DFT results

When potassium chromium sulfide (K<sub>4</sub>CrS<sub>4</sub>) (P-42<sub>1</sub>c, #114) is calculated with DFT-PBE, the mass density is 2.06 g/cm3, the energy relative to the most stable decomposition products is -25 meV/atom and the cohesive energy of the solid is 3.22 eV per atom.
We ran r2SCAN+rVV10 on thallium molybdenum chloride (Tl<sub>3</sub>Mo<sub>2</sub>Cl<sub>9</sub>) (R3m, #160) and found that its mass density is 5.25 g/cm3, its energy relative to the most stable decomposition products is -35 meV/atom and its cohesive energy of the solid is 3.49 eV per atom.